Relaxed structures from a DFT study of these cases:
- an O vacancy with added Se near the interface of amorphous Al2O3 on amorphous InGaZnO4
- an O vacancy near the interface of amorphous Al2O3 on amorphous InGaZnO4

They can include metastable forms and reference structures, such as a clean host or a free molecule. Learned potentials proposed many of the starting structures, and made any amorphous part.

A periodic cell (Al52Ga20In20O157SeZn20, charge +1, net moment 1 μB), relaxed in r2SCAN:
270
Lattice="11 0 0 0 11 0 0 0 25.6374" pbc="T T T"
O 7.579 9.494 0.231
Ga 8.301 3.765 0.316
O 0.285 9.931 0.252
In 2.577 3.962 0.492
Zn 6.98 0.275 0.699
Zn 3.575 0.541 0.693
O 5.699 7.198 0.658
Ga 5.698 5.313 1.068
O 8.963 5.341 1.102
In 3.574 7.515 1.096
In 9.415 9.101 1.052
O 5.865 3.251 1.173
In 10.942 6.161 1.182
O 1.39 7.731 1.159
O 3.844 5.386 1.341
O 3.111 2.217 1.639
O 9.095 2.67 1.604
Zn 10.995 2.916 1.649
O 3.335 9.828 1.615
O 0.425 0.992 1.752
Zn 1.46 9.653 1.857
O 0.924 4.501 2.183
O 5.813 0.296 2.356
O 8.767 10.64 2.428
O 9.626 7.567 2.549
Ga 5.753 2.131 2.555
O 6.383 5.577 2.859
Zn 8.435 5.837 2.949
Ga 10.343 0.326 3.059
O 4.27 7.709 3.1
Ga 2.82 2.037 3.424
Zn 8.814 2.9 3.484
O 0.364 9.75 3.498
In 4.245 9.892 3.507
O 1.015 6.734 3.746
O 7.121 2.122 3.812
O 4.566 2.708 3.879
Zn 4.936 4.722 3.927
Ga 1.306 4.889 3.977
Ga 10.704 8.007 3.994
In 7.344 10.934 4.095
O 2.895 0.389 4.185
O 9.349 4.556 4.248
O 1.595 3.017 4.324
Zn 2.846 7.131 4.281
In 6.021 7.339 4.262
O 10.06 1.473 4.466
O 5.997 9.404 4.48
O 3.167 5.197 4.575
O 7.913 6.904 4.977
Zn 1.567 10.227 5.022
O 2.91 8.858 5.124
O 8.725 10.036 5.428
Ga 5.726 2.449 5.452
O 6.14 4.271 5.488
Zn 0.088 2.932 5.595
O 10.633 8.141 5.807
O 6.593 0.918 5.924
O 0.808 4.886 5.911
In 8.248 4.996 5.931
O 5.02 6.859 6.077
In 9.726 0.52 6.426
In 2.752 4.045 6.38
O 4.151 2.346 6.561
In 8.62 8.231 6.572
Zn 0.25 6.517 6.736
O 0.76 10.739 6.715
In 3.829 8.298 6.915
Zn 2.733 0.932 7.048
O 9.707 2.602 7
O 1.475 2.463 7.089
Zn 5.614 5.399 7.269
O 4.101 10.428 7.295
O 9.352 6.297 7.371
O 1.716 7.656 7.608
In 6.316 10.799 7.612
O 7.382 4.391 7.742
O 7.007 8.81 7.788
Ga 0.764 9.252 7.827
O 3.987 4.527 8.006
O 8.405 0.4 8.095
In 8.043 2.529 8.454
Ga 4.431 2.704 8.471
O 6.06 1.818 8.613
O 10.08 9.057 8.614
In 0.17 3.007 8.671
Zn 8.437 5.518 8.978
O 4.146 8.341 9.009
O 3.274 1.21 9.14
O 5.916 6.123 9.146
Ga 3.829 10.244 9.196
O 1.908 9.769 9.292
O 9.373 3.805 9.581
Zn 2.274 7.664 9.602
In 6.239 8.134 9.635
O 10.862 1.18 9.66
O 1.631 3.908 9.788
O 5.652 10.351 9.798
In 9.308 10.876 9.916
Zn 1.544 0.448 10.122
Ga 9.969 7.909 10.116
Ga 4.669 5.249 10.189
O 8.309 7.071 10.194
O 4.537 3.381 10.28
O 0.494 6.968 10.351
Zn 6.087 1.226 10.51
O 8.043 1.462 10.586
O 3.23 6.391 10.735
Ga 2.801 2.912 10.878
O 9.772 9.38 11.295
In 1.208 5.338 11.441
In 9.232 2.845 11.575
O 2.136 1.379 11.67
O 5.589 5.876 11.799
O 3.345 9.277 11.817
Zn 7.613 6.282 11.922
O 5.86 8.406 12.003
O 10.964 3.729 12.119
Ga 4.232 7.342 12.063
O 5.281 1.078 12.21
O 2.749 4.167 12.204
Zn 4.986 10.217 12.318
O 8.269 4.55 12.408
O 10.141 1.24 12.888
Ga 0.972 1.264 13.075
Ga 9.818 8.908 13.089
O 8.319 7.739 13.187
O 0.567 8.253 13.412
Ga 2.314 9.099 13.35
Se 5.405 4.243 13.476
Ga 5.98 1.953 13.62
O 3.276 7.33 13.59
O 0.796 5.555 13.656
Ga 6.717 8.438 13.775
Zn 3.086 3.662 13.93
Al 0.08 3.998 13.851
O 1.541 10.767 13.948
O 7.766 2.303 13.95
Al 8.019 4.12 14.084
O 6.312 10.202 14.07
O 1.231 2.688 14.289
Al 0.685 6.954 14.643
O 9.51 9.93 14.568
In 9.291 1.044 14.831
O 9.629 3.903 14.846
O 7.545 5.553 15.065
O 3.13 9.254 15.128
O 5.795 7.602 15.226
O 5.337 1.467 15.351
Al 3.629 7.522 15.413
O 10.21 7.231 15.559
O 4.095 5.795 15.678
Al 1.976 10.459 15.703
Al 6.21 10.931 15.674
Al 5.833 5.723 15.788
O 1.929 6.839 15.838
O 3.121 3.458 15.862
Al 9.863 8.973 16.032
Al 8.668 6.51 16.106
Al 1.371 2.539 16.174
O 7.846 0.308 16.252
O 2.286 1.052 16.308
O 10.586 1.917 16.348
Al 2.488 5.164 16.273
O 0.769 4.284 16.402
O 8.226 8.268 16.389
O 0.471 9.7 16.408
Al 4.665 2.743 16.457
Al 9.906 3.608 16.708
O 5.839 4.063 16.667
O 5.55 9.771 16.803
Al 6.534 8.231 16.947
O 8.145 2.813 17.22
O 8.986 5.15 17.217
O 6.705 6.385 17.354
O 3.974 7.742 17.373
Al 7.333 4.334 17.594
O 2.737 10.206 17.701
Al 7.931 1.171 17.803
Al 4.219 9.376 17.893
O 4.318 1.957 17.96
O 2.604 5.256 18.016
O 1.557 2.558 18.137
Al 0.983 9.599 18.13
Al 2.651 1.062 18.196
Al 2.786 6.943 18.434
O 10.325 3.493 18.555
Al 1.149 4.342 18.612
O 1.397 7.976 18.624
O 10.209 9.104 18.616
O 6.508 0.556 18.663
O 6.758 8.51 18.724
O 9.363 0.83 18.776
Al 10.919 1.812 18.81
O 0.889 0.218 18.898
O 0.109 5.768 18.891
Al 7.216 6.795 19.157
O 7.479 4.735 19.319
Al 9.465 5.056 19.251
Al 10.706 7.449 19.317
O 8.947 6.843 19.366
Al 5.144 1.518 19.513
O 4.58 9.375 19.669
Al 9.502 10.315 19.695
Al 6.406 9.976 19.822
O 3.377 0.887 19.917
O 3.484 6.793 20.04
O 1.853 4.279 20.371
O 5.968 6.395 20.357
O 0.46 1.916 20.549
O 6.013 2.811 20.473
O 8.012 10.198 20.538
Al 0.992 0.194 20.791
Al 6.17 4.631 20.793
Al 4.88 7.776 20.802
O 5.606 0.362 20.912
O 2.081 9.766 20.88
O 9.79 4.715 20.973
O 0.128 7.474 21.041
Al 3.778 10.465 20.998
Al 2.959 5.484 21.088
O 10.451 10.387 21.135
Al 1.323 3.04 21.518
O 6.242 8.784 21.485
O 4.391 4.573 21.637
Al 6.623 1.671 21.842
Al 1.686 8.181 21.808
Al 0.085 5.788 21.853
O 3.647 8.321 22.047
O 1.861 6.303 22.204
Al 7.618 9.635 22.169
O 8.285 2.355 22.267
O 7.2 4.869 22.307
Al 8.882 4.209 22.414
O 2.708 2.469 22.522
O 1.025 0.453 22.596
O 0.467 4.013 22.675
O 3.895 10.967 22.793
Al 4.162 3.381 22.927
Al 10.621 10.245 22.922
O 7.018 0.12 23.043
O 9.077 9.089 23.029
O 5.629 2.412 23.143
O 9.798 5.944 23.12
Al 2.494 0.875 23.346
O 0.777 8.855 23.305
O 5.037 6.464 23.583
Al 6.588 5.778 23.708
Al 4.158 7.935 23.666
Al 9.289 7.468 23.786
Al 5.376 10.852 23.773
Al 8.716 1.731 23.888
O 10.01 0.548 24.22
O 9.325 3.554 24.222
O 7.588 7.178 24.209
O 5.372 9.146 24.276
Al 0.103 3.969 24.36
O 4.074 3.501 24.693
O 2.84 8.057 24.795
O 2.167 0.556 25.003
Al 5.727 2.666 25.028
Al 1.056 8.401 25.037
O 6.699 4.624 25.093
O 7.515 1.973 25.195
O 1.003 5.185 25.234
Al 6.568 8.236 25.216
O 5.218 0.834 25.256
O 10.273 7.675 25.254
O 0.608 2.606 25.36
Al 0.459 0.768 25.519

A periodic cell (Al52Ga20In20O157SeZn20), relaxed in r2SCAN:
270
Lattice="11 0 0 0 11 0 0 0 25.6374" pbc="T T T"
O 7.592 9.497 0.23
O 0.281 9.912 0.25
Ga 8.279 3.735 0.299
In 2.567 3.924 0.518
Zn 6.898 0.254 0.641
O 5.705 7.179 0.637
Zn 3.636 0.495 0.693
O 8.987 5.308 1.036
Ga 5.687 5.287 1.07
In 3.574 7.503 1.08
O 1.39 7.701 1.14
In 9.414 9.081 1.099
O 5.887 3.219 1.183
In 10.967 6.122 1.183
O 3.836 5.373 1.339
O 3.093 2.178 1.614
O 9.022 2.618 1.585
Zn 10.92 2.852 1.649
O 3.342 9.742 1.554
O 0.407 0.946 1.747
Zn 1.481 9.631 1.845
O 5.583 0.301 2.119
O 0.897 4.402 2.179
O 9.668 7.495 2.528
Ga 5.737 2.059 2.551
O 8.795 10.49 2.604
O 6.385 5.546 2.845
Zn 8.438 5.78 2.873
Ga 10.38 0.268 3.098
O 4.336 7.699 3.075
Ga 2.835 1.956 3.398
In 4.375 9.879 3.406
Zn 8.753 2.786 3.483
O 0.408 9.676 3.49
O 1.056 6.619 3.697
O 7.063 1.914 3.859
O 4.564 2.636 3.88
Zn 4.925 4.676 3.932
Ga 1.234 4.752 3.987
Ga 10.776 7.911 3.967
O 2.947 0.28 4.092
O 9.274 4.497 4.137
Zn 2.905 7.023 4.234
In 6.117 7.364 4.188
O 9.95 1.445 4.402
O 1.589 2.857 4.351
O 6.175 9.457 4.358
O 3.115 5.073 4.543
In 7.65 10.934 4.49
O 7.978 6.905 4.946
Zn 1.648 10.128 4.969
O 2.97 8.747 5.099
O 6.135 4.144 5.426
Ga 5.733 2.311 5.478
Zn 0.045 2.544 5.637
In 8.254 4.961 5.843
O 10.719 8.018 5.774
O 0.692 4.671 5.858
O 5.049 6.698 5.888
O 8.926 10.104 5.889
O 6.733 0.953 6.222
In 2.686 3.845 6.286
O 4.13 2.167 6.53
In 8.692 8.152 6.628
Zn 0.244 6.329 6.676
O 0.982 10.574 6.733
In 3.95 8.139 6.829
Zn 2.748 0.717 7.063
O 1.468 2.329 7.141
Zn 5.549 5.155 7.079
O 9.743 2.267 7.165
O 9.346 6.204 7.31
O 4.209 10.232 7.31
In 9.935 0.152 7.373
O 1.778 7.347 7.526
O 7.479 4.207 7.598
O 6.935 8.689 7.686
Ga 0.887 8.955 7.659
O 3.89 4.364 7.939
In 6.338 10.738 7.891
O 10.16 8.917 8.38
In 7.99 2.42 8.468
Ga 4.295 2.553 8.467
O 8.29 0.259 8.719
In 0.189 2.947 8.709
O 5.963 1.814 8.82
O 5.949 5.833 8.847
Zn 8.355 5.481 8.873
O 4.105 8.01 8.912
O 3.258 1.006 9.052
O 1.905 9.559 9.204
Ga 3.789 9.934 9.163
O 10.831 0.923 9.399
O 9.418 3.873 9.503
Zn 2.205 7.423 9.54
In 6.23 7.845 9.474
O 1.53 3.902 9.937
O 5.553 10.002 9.862
Zn 1.577 0.333 9.96
Ga 4.619 5.294 10.024
Ga 9.937 7.989 10.017
O 8.294 7.078 10.098
O 4.373 3.398 10.306
O 0.402 6.94 10.345
In 9.252 0.303 10.694
O 7.892 1.941 10.786
Zn 5.902 2.078 10.819
O 3.142 6.225 10.786
Ga 2.693 2.998 11.092
O 5.672 6.486 11.243
O 9.717 9.361 11.286
O 2.026 1.349 11.524
In 9.121 3.385 11.529
In 1.114 5.362 11.559
O 3.247 9.189 11.602
Zn 4.963 10.249 11.808
Zn 7.569 6.593 11.989
Ga 4.219 7.46 11.99
O 5.28 1.005 12.253
O 10.944 3.594 12.287
O 2.521 4.08 12.543
O 5.656 8.632 12.514
O 10.075 0.88 12.611
O 8.446 4.988 12.59
Ga 0.875 1.245 12.936
Se 5.755 3.926 13.033
Ga 9.817 9.008 13.124
Ga 2.32 9.123 13.235
O 8.252 7.956 13.299
O 0.556 8.324 13.394
O 3.206 7.325 13.505
O 0.562 5.642 13.623
Ga 6.163 1.564 13.746
O 1.604 10.788 13.824
Zn 3.7 4.381 13.934
O 7.901 2.282 13.983
Ga 6.693 8.742 13.982
Al 0.101 4.008 14.06
Al 7.957 4.186 14.111
O 6.624 10.555 14.331
O 0.822 2.393 14.361
Al 0.661 7.034 14.614
O 9.584 9.996 14.662
In 9.386 1.076 14.86
O 9.534 3.953 14.94
O 7.473 5.616 15.124
O 3.149 9.277 15.057
Al 3.626 7.563 15.321
O 5.755 7.698 15.343
O 4.103 5.766 15.428
O 5.47 1.537 15.53
O 10.248 7.32 15.619
Al 1.995 10.504 15.57
O 3.125 3.477 15.727
O 1.952 6.835 15.764
Al 5.822 5.836 15.86
Al 6.362 0.068 15.993
Al 8.707 6.56 16.049
Al 1.371 2.527 16.097
O 0.758 4.291 16.057
Al 2.42 5.137 16.175
Al 9.879 9.05 16.158
O 2.297 1.056 16.291
Al 4.647 2.826 16.442
O 8.216 8.288 16.404
O 0.549 9.745 16.366
O 8.041 0.353 16.457
O 10.558 1.946 16.569
Al 9.832 3.651 16.736
O 5.783 4.178 16.699
O 5.58 9.796 16.889
Al 6.552 8.256 17.01
O 8.981 5.253 17.245
O 8.108 2.937 17.311
O 3.94 7.722 17.326
O 6.644 6.422 17.448
Al 7.289 4.471 17.621
O 2.789 10.252 17.731
Al 7.983 1.306 17.923
O 2.547 5.261 17.918
Al 4.21 9.351 17.889
O 4.296 2.062 17.964
O 1.588 2.649 18.064
Al 1.05 9.668 18.072
Al 2.67 1.115 18.157
Al 2.743 6.941 18.389
O 10.38 3.598 18.537
O 10.197 9.178 18.5
O 6.496 0.635 18.631
O 1.396 8.035 18.59
Al 10.937 1.864 18.684
Al 1.18 4.362 18.711
O 0.901 0.272 18.842
O 6.781 8.544 18.775
O 9.372 0.949 18.912
O 0.159 5.829 18.907
Al 9.49 5.133 19.24
Al 7.238 6.838 19.221
Al 10.727 7.519 19.295
O 7.495 4.826 19.357
O 8.979 6.918 19.387
Al 5.134 1.594 19.491
O 4.578 9.393 19.667
Al 9.513 10.361 19.667
Al 6.4 10.022 19.823
O 3.373 0.952 19.896
O 3.478 6.794 19.986
O 1.9 4.296 20.391
O 5.97 6.446 20.406
O 0.504 1.972 20.471
O 6.029 2.866 20.451
O 8.021 10.224 20.513
Al 1 0.247 20.742
Al 6.179 4.675 20.816
Al 4.867 7.817 20.79
O 5.605 0.417 20.877
O 2.095 9.81 20.857
Al 3.774 10.532 20.95
O 9.81 4.758 20.955
O 0.146 7.533 21.02
Al 2.976 5.528 21.102
O 10.482 10.39 21.093
Al 1.331 3.044 21.525
O 6.221 8.846 21.488
O 4.398 4.607 21.643
Al 6.63 1.716 21.823
Al 0.082 5.834 21.842
Al 1.694 8.225 21.801
O 3.628 8.287 22.039
Al 7.632 9.659 22.146
O 8.302 2.37 22.238
O 1.845 6.326 22.194
O 7.226 4.89 22.312
Al 8.911 4.229 22.404
O 2.719 2.491 22.531
O 1.026 0.511 22.552
O 0.45 4.014 22.667
O 3.888 10.969 22.743
Al 4.164 3.417 22.937
Al 10.634 10.27 22.891
O 7.017 0.14 23.005
O 9.086 9.1 22.996
O 5.644 2.472 23.11
O 9.798 5.977 23.1
Al 2.498 0.882 23.338
O 0.792 8.896 23.295
O 5.042 6.456 23.578
Al 6.596 5.781 23.72
Al 4.154 7.919 23.66
Al 5.372 10.834 23.71
Al 9.286 7.489 23.786
Al 8.723 1.734 23.862
O 10.015 0.542 24.185
O 9.327 3.554 24.203
O 7.588 7.19 24.204
O 5.369 9.142 24.263
Al 0.109 3.938 24.36
O 4.076 3.512 24.7
O 2.826 8.029 24.77
O 2.18 0.531 24.99
Al 5.726 2.667 25.009
Al 1.046 8.396 25.031
O 5.195 0.85 25.145
O 7.505 1.962 25.149
O 6.686 4.612 25.089
O 1.016 5.149 25.231
O 10.273 7.675 25.244
Al 6.569 8.241 25.217
O 0.587 2.57 25.357
Al 0.473 0.738 25.52

A periodic cell (Al52Ga20In20O157SeZn20, charge +2), relaxed in r2SCAN:
270
Lattice="11 0 0 0 11 0 0 0 25.6374" pbc="T T T"
O 7.572 9.494 0.218
O 0.275 9.923 0.247
Ga 8.301 3.753 0.305
In 2.583 3.948 0.504
O 5.694 7.194 0.644
Zn 6.975 0.267 0.721
Zn 3.571 0.525 0.692
In 9.404 9.099 1.037
Ga 5.697 5.31 1.06
O 8.978 5.324 1.085
In 3.582 7.52 1.095
O 1.394 7.725 1.149
O 5.86 3.247 1.17
In 10.948 6.152 1.165
O 3.845 5.383 1.348
O 9.084 2.657 1.605
Zn 10.98 2.906 1.63
O 0.419 0.984 1.748
O 3.112 2.191 1.665
O 3.308 9.851 1.676
Zn 1.435 9.639 1.854
O 0.925 4.477 2.171
O 5.791 0.3 2.373
O 8.737 10.644 2.424
O 9.581 7.56 2.526
Ga 5.722 2.134 2.554
O 6.386 5.589 2.853
Zn 8.418 5.825 2.918
Ga 10.313 0.341 3.044
O 4.285 7.715 3.101
Ga 2.812 2.025 3.449
Zn 8.796 2.912 3.48
O 0.314 9.744 3.475
In 4.213 9.903 3.568
O 0.968 6.73 3.697
O 7.098 2.139 3.808
O 4.555 2.73 3.893
Zn 4.932 4.746 3.908
Ga 1.269 4.893 3.958
Ga 10.649 7.995 3.971
In 7.327 10.948 4.098
O 9.343 4.57 4.234
Zn 2.801 7.14 4.196
O 2.886 0.429 4.343
In 6.018 7.357 4.292
O 1.605 3.027 4.356
O 10.045 1.485 4.464
O 3.154 5.224 4.546
O 5.983 9.425 4.511
O 7.9 6.92 5.024
Zn 1.49 10.174 5.004
O 2.865 8.84 5.084
Ga 5.748 2.486 5.441
O 6.158 4.302 5.488
O 8.669 10.06 5.481
Zn 0.065 2.952 5.61
O 10.595 8.149 5.775
O 6.629 0.977 5.947
O 0.779 4.902 5.88
In 8.292 5.012 5.947
O 5.037 6.874 6.122
In 2.731 4.04 6.298
In 9.706 0.55 6.43
O 4.16 2.394 6.564
In 8.62 8.24 6.603
Zn 0.262 6.54 6.724
O 0.732 10.748 6.697
Zn 2.736 0.918 6.849
In 3.7 8.213 6.911
O 9.701 2.634 7.024
O 1.483 2.507 7.116
Zn 5.686 5.404 7.233
O 4.171 10.372 7.158
O 9.374 6.307 7.397
O 1.675 7.662 7.554
In 6.345 10.789 7.573
O 7.395 4.434 7.774
Ga 0.747 9.238 7.812
O 3.956 4.589 7.939
O 7.034 8.825 7.87
O 8.405 0.432 8.122
Ga 4.351 2.613 8.483
In 8.036 2.556 8.491
O 10.07 9.07 8.634
O 6.032 1.821 8.66
In 0.207 3.064 8.703
O 3.238 1.129 8.966
Zn 8.494 5.525 9.02
O 4.08 8.349 8.997
Ga 3.794 10.267 9.004
O 1.873 9.842 9.209
O 5.844 6.076 9.279
O 9.405 3.821 9.616
In 6.154 8.095 9.62
O 10.877 1.266 9.745
Ga 4.251 5.254 9.687
O 1.586 4.059 9.912
O 5.542 10.332 9.863
In 9.347 10.911 9.927
Zn 1.612 0.541 10.086
Zn 2.313 8.039 10.124
O 4.314 3.435 10.214
Ga 9.97 7.953 10.157
O 8.339 7.046 10.261
Zn 6.111 1.241 10.538
O 0.536 7.096 10.495
O 8.049 1.488 10.599
O 3.323 6.398 10.784
Ga 2.703 3.12 11.125
O 9.738 9.421 11.325
In 9.341 2.788 11.595
In 1.015 5.39 11.585
O 2.948 9.348 11.623
O 2.195 1.453 11.661
Zn 4.668 10.135 11.791
Zn 7.909 6.311 12.088
O 5.672 8.388 12.072
O 5.251 0.919 12.206
O 0.084 3.575 12.246
Ga 4.376 6.967 12.203
O 5.858 5.822 12.432
O 2.665 4.371 12.459
O 8.502 4.552 12.472
O 10.133 1.094 12.852
Se 5.749 4.028 12.872
Ga 0.978 1.269 13.035
Ga 9.812 9.043 13.144
O 8.279 7.885 13.232
Ga 2.257 9.093 13.31
O 0.519 8.283 13.448
O 3.238 7.353 13.517
O 0.411 5.625 13.65
Ga 6.216 1.124 13.695
Ga 6.632 8.523 13.773
O 7.721 2.144 13.895
O 1.565 10.767 13.916
Al 0.116 3.948 14.034
Zn 3.681 4.184 14.003
Al 7.968 3.994 14.06
O 6.491 10.315 14.273
O 1.123 2.526 14.35
Al 0.598 6.987 14.67
O 9.53 9.966 14.678
In 9.394 1.075 14.879
O 9.54 3.648 14.882
O 7.53 5.513 15.004
O 3.133 9.223 15.086
O 5.752 7.611 15.214
Al 3.618 7.504 15.346
O 5.426 1.399 15.423
O 4.113 5.705 15.404
O 1.948 6.766 15.741
O 10.211 7.267 15.686
Al 2.001 10.455 15.652
O 3.169 3.433 15.773
Al 5.856 5.722 15.754
Al 6.312 10.935 15.975
Al 1.419 2.492 16.125
O 0.741 4.254 16.118
Al 8.65 6.508 16.073
Al 2.425 5.091 16.196
Al 9.846 9.007 16.169
O 2.348 1.021 16.317
O 7.979 0.297 16.38
Al 4.684 2.706 16.422
O 8.176 8.254 16.376
O 0.522 9.695 16.385
O 10.626 1.864 16.536
O 5.843 4.059 16.59
Al 9.881 3.565 16.725
O 5.535 9.688 16.863
Al 6.521 8.174 16.968
O 8.98 5.137 17.174
O 8.136 2.819 17.285
O 6.681 6.341 17.329
O 3.949 7.64 17.318
Al 7.314 4.346 17.577
O 2.773 10.171 17.706
Al 7.976 1.195 17.896
O 2.564 5.206 17.932
Al 4.193 9.27 17.909
O 4.346 1.974 17.955
O 1.61 2.593 18.082
Al 1.031 9.599 18.089
Al 2.688 1.052 18.176
Al 2.753 6.877 18.413
O 10.376 3.515 18.534
O 10.193 9.107 18.511
O 6.499 0.523 18.616
O 1.399 7.964 18.588
Al 10.948 1.791 18.693
Al 1.187 4.301 18.712
O 6.751 8.445 18.74
O 0.919 0.213 18.851
O 9.382 0.849 18.862
O 0.153 5.753 18.896
Al 9.489 5.05 19.229
Al 7.229 6.748 19.18
O 7.479 4.751 19.303
O 8.97 6.832 19.32
Al 10.719 7.442 19.279
Al 5.155 1.505 19.5
O 4.575 9.322 19.671
Al 9.512 10.288 19.676
Al 6.402 9.925 19.822
O 3.399 0.877 19.895
O 3.479 6.741 20.008
O 1.896 4.252 20.398
O 5.965 6.368 20.371
O 0.501 1.919 20.473
O 6.035 2.792 20.464
O 8.019 10.148 20.512
Al 1 0.197 20.75
Al 6.169 4.607 20.809
Al 4.875 7.746 20.8
O 5.621 0.337 20.883
O 2.092 9.765 20.863
O 9.789 4.716 20.953
O 0.131 7.481 21.008
Al 3.786 10.457 20.98
Al 2.973 5.475 21.122
O 10.478 10.35 21.099
Al 1.32 3.001 21.526
O 6.237 8.765 21.48
O 4.402 4.553 21.654
Al 6.634 1.651 21.841
Al 0.075 5.792 21.836
Al 1.682 8.182 21.795
O 3.633 8.276 22.035
O 1.842 6.296 22.198
Al 7.619 9.616 22.158
O 8.294 2.341 22.263
O 7.211 4.851 22.307
Al 8.897 4.196 22.407
O 2.71 2.454 22.532
O 1.019 0.471 22.559
O 0.444 3.987 22.658
O 3.9 10.949 22.774
Al 4.165 3.358 22.939
Al 10.627 10.242 22.896
O 7.017 0.104 23.024
O 9.086 9.082 23.011
O 5.63 2.385 23.14
O 9.797 5.942 23.103
Al 2.492 0.849 23.333
O 0.788 8.863 23.292
O 5.04 6.453 23.574
Al 6.593 5.769 23.704
Al 4.159 7.923 23.66
Al 9.29 7.463 23.777
Al 5.378 10.844 23.767
Al 8.724 1.725 23.887
O 10.019 0.539 24.204
O 9.332 3.544 24.221
O 7.59 7.174 24.2
O 5.372 9.136 24.262
Al 0.114 3.951 24.352
O 4.078 3.481 24.702
O 2.847 8.066 24.796
O 2.166 0.525 24.99
Al 5.731 2.648 25.031
Al 1.057 8.401 25.027
O 6.702 4.619 25.092
O 7.516 1.961 25.19
O 1.014 5.168 25.225
O 10.28 7.668 25.24
Al 6.566 8.231 25.205
O 5.217 0.817 25.258
O 0.619 2.589 25.354
Al 0.46 0.754 25.511
